With r2SCAN meta-GGA, we obtain for a (3 3 1)-oriented surface of Ni₂TiSi (space group Fm-3m) (spin-unpolarized) a surface energy σ of 2.0 J/m². With derived from AMSET without the carriers' screening of phonons (r2SCAN's bands fitted to HSE06's, with spin-orbit coupling), and from the phonons' Boltzmann equation (r2SCAN), we obtain for SrP₂ (space group P2₁/c) a maximum n-type thermoelectric figure of merit at 600 K (κL scaled from 300 K) of 0.282. Calculations on Sr₃Pd₂Bi₃ (space group Cmcm) with r2SCAN+rVV10 yield a volume of 29 Å^3/atom. With rev-vdW-DF2, we obtain for Y8CN3 (space group R-3m) a mass density of 5.04 g cm⁻³, an energy relative to competing phases of 36 meV atom⁻¹ and a D(EF) of 0.77 per eV per atom. With HSE06 hybrid DFT, we obtain for CdCo2O4 (space group Fd-3m) a highest Γ-point phonon frequency without LO–TO splitting (HSE06) of 763 cm⁻¹, an integrated molar absorption coefficient of the strongest IR line at the HSE06 level of 2327 km/mol per formula unit, a volume-normalised total infrared band strength at the HSE06 level of 48.81 km/mol per Å³, a fraction of the total IR intensity in the strongest line (HSE06) of 66 % and a wavenumber of the most intense infrared band calculated with HSE06 of 535 cm⁻¹. With r2SCAN with the gap of HSE06, with independent particles, we obtain for Bi4Al7CrO18 (space group P2) a film extinction coefficient at 248 nm of 0.03 and a refractive index n of the film at 248 nm of 2.26. With r2SCAN+U, we obtain for Ba₄CaMn₂MoO₁₂ (space group R3m) a phonon mean free path at 50% cumulative lattice thermal conductivity at room temperature (BTE, r2SCAN+U) of 3.2 nm and a four-phonon contribution to the total scattering rate of heat-carrying phonons at room temperature (BTE, r2SCAN+U) of 22.9 %. With r2SCAN meta-GGA, we obtain for NbMo5 (space group Cmmm) a width of the energy window where the principal components of Re ε differ in sign of 0.00 eV, a chroma √(a*² + b*²) of 1, a perceptual lightness L* of 82, a CIELAB red–green component of 0.00, a CIELAB yellow-blue coordinate b* of -1 and a lowest principal plasma energy of 7.45 eV.